Computed values

When an AsGaIn≡As• centre near the interface of Al$_{2}$O$_{3}$ on As-terminated In$_{0.5}$Ga$_{0.5}$As(001) (1.4 Å into the In0.5Ga0.5As from interface 2, the lower As-terminated (001) face of In0.5Ga0.5As against Al2O3, total charge 0, reaction: among the atoms of As• + HCl, a step that breaks As-H and forms As-H) is calculated with HSE06 + transition-state theory with a kT/h prefactor (remark: one path at one site in one model; a more direct path may be much lower; the dangling bond's spin starts on another atom; not checked against measurements), the log10 of the zero-point-energy-corrected forward reaction frequency in Hz (s⁻¹) at 125 °C is -6.1, the log10 of the zero-point-energy-corrected forward reaction frequency in Hz (s⁻¹) at 400 °C is 1.9, the log10 of the reverse-reaction rate per second with zero-point vibrational energy correction, 125 °C is -7.0 and the log10 of the reverse-reaction rate per second with zero-point vibrational energy correction, 400 °C is 1.4.
We ran HSE06 + transition-state theory with a kT/h prefactor on an O vacancy near the interface of SiO$_{2}$ on both polar faces of 4H-SiC (0.9 Å into the amorphous SiO2 from interface 1, the Si face, (0001), of 4H-SiC against SiO2, total charge 0, reaction: Si-Si + H2 → Si-H + H-Si) (remark: one path at one site in one model; may include a change elsewhere in the stack; not checked against measurements) and found that its log10 of the zero-point-energy-corrected forward reaction frequency in Hz (s⁻¹) at 125 °C is -5.5, its log10 of the zero-point-energy-corrected forward reaction frequency in Hz (s⁻¹) at 400 °C is 2.3, its log10 of the reverse-reaction rate per second with zero-point vibrational energy correction, 125 °C is -17.0 and its log10 of the reverse-reaction rate per second with zero-point vibrational energy correction, 400 °C is -4.5.
When an O vacancy near the interface of amorphous Al2O3 on amorphous InGa3Zn2O8 (4.9 Å into the amorphous InGa3Zn2O8 from interface 1, total charge +1, reaction: H in the O vacancy → the vacancy + H on a nearby anion) is calculated with HSE06 + transition-state theory with a kT/h prefactor (remark: one path at one site in one model; not checked against measurements), the log10 of the zero-point-energy-corrected forward reaction frequency in Hz (s⁻¹) at 125 °C is 4.4, the log10 of the zero-point-energy-corrected forward reaction frequency in Hz (s⁻¹) at 400 °C is 8.1, the log10 of the reverse-reaction rate per second with zero-point vibrational energy correction, 125 °C is 7.0 and the log10 of the reverse-reaction rate per second with zero-point vibrational energy correction, 400 °C is 9.6.
We ran r²SCAN+rVV10 + transition-state theory with a kT/h prefactor on a •N≡Ga3 center near the interface of Al$_{2}$SiO$_{5}$ on GaN(0001) (1.1 Å into the GaN from interface 2, the N face, (000-1), of GaN against Al2SiO5, total charge 0, reaction: among the atoms of N• + H2, a step that breaks N-H and forms N-H) (remark: one path at one site in one model; a more direct path may be much lower; not checked against measurements) and found that its log10 of the zero-point-energy-corrected forward reaction frequency in Hz (s⁻¹) at 125 °C is 5.0, its log10 of the zero-point-energy-corrected forward reaction frequency in Hz (s⁻¹) at 400 °C is 8.5, its log10 of the reverse-reaction rate per second with zero-point vibrational energy correction, 125 °C is 5.0 and its log10 of the reverse-reaction rate per second with zero-point vibrational energy correction, 400 °C is 8.5.
We ran r²SCAN+rVV10 + transition-state theory with a kT/h prefactor on the Si dangling bond with one Ge, one O and one Si neighbour near the interface of HfO$_{2}$/SiO$_{2}$ on (001)-oriented Si$_{0.75}$Ge$_{0.25}$ strained to Si (0.6 Å into the Si0.75Ge0.25 from interface 1, the upper (001) face of Si0.75Ge0.25 against SiO2, total charge 0, reaction: among the atoms of Si-Cl + H2O, a step that breaks Si-Cl and O-H and forms Si-O, Hf-Cl and O-H) (remark: one path at one site in one model; a more direct path may be much lower; not checked against measurements) and found that its log10 of the zero-point-energy-corrected forward reaction frequency in Hz (s⁻¹) at 125 °C is -10.8, its log10 of the zero-point-energy-corrected forward reaction frequency in Hz (s⁻¹) at 400 °C is -0.9, its log10 of the reverse-reaction rate per second with zero-point vibrational energy correction, 125 °C is -36.4 and its log10 of the reverse-reaction rate per second with zero-point vibrational energy correction, 400 °C is -16.0.
When ordinary In–O bond in the vicinity of the interface of amorphous Al$_{2}$O$_{3}$ on amorphous InGaZnO$_{4}$ (2.0 Å into the amorphous InGaZnO4 from interface 1, total charge 0, reaction: among the atoms of In-O + HF, a step that breaks In-O, In-O, In-O, In-O, Zn-O, O-Al and O-H and forms In-O, In-O, In-F, In-O, O-Al, O-Al and O-H) is calculated with r²SCAN + transition-state theory with a kT/h prefactor (remark: one path at one site in one model; a more direct path may be much lower; not checked against measurements), the log10 of the zero-point-energy-corrected forward reaction frequency in Hz (s⁻¹) at 125 °C is 3.7, the log10 of the zero-point-energy-corrected forward reaction frequency in Hz (s⁻¹) at 400 °C is 7.7, the log10 of the reverse-reaction rate per second with zero-point vibrational energy correction, 125 °C is -3.1 and the log10 of the reverse-reaction rate per second with zero-point vibrational energy correction, 400 °C is 3.7.
We ran HSE06 + transition-state theory with a kT/h prefactor on a regular Ge-Ge bond near the nitrided GeO$_{2}$/Ge(001) interface (1.1 Å into the Ge from interface 2, total charge 0, reaction: among the atoms of Ge-Ge + H2O, a step that breaks Ge-Ge and O-H and forms Ge-H and Ge-H) (remark: one path at one site in one model; a more direct path may be much lower; not checked against measurements) and found that its log10 of the zero-point-energy-corrected forward reaction frequency in Hz (s⁻¹) at 125 °C is -13.2, its log10 of the zero-point-energy-corrected forward reaction frequency in Hz (s⁻¹) at 400 °C is -2.3, its log10 of the reverse-reaction rate per second with zero-point vibrational energy correction, 125 °C is -1.5 and its log10 of the reverse-reaction rate per second with zero-point vibrational energy correction, 400 °C is 4.6.
When the •Si≡O3 defect near the SiO$_{2}$/Si(110) interface (4.3 Å into the amorphous SiO2 from interface 2, total charge 0, reaction: Si• + HF → Si-F + H) is calculated with r²SCAN + transition-state theory with a kT/h prefactor (remark: one path at one site in one model; the released atom ends up bonded, not free; may include a change elsewhere in the stack; the reactants have a lower arrangement; not checked against measurements), the log10 of the zero-point-energy-corrected forward reaction frequency in Hz (s⁻¹) at 125 °C is 10.0 and the log10 of the zero-point-energy-corrected forward reaction frequency in Hz (s⁻¹) at 400 °C is 11.4.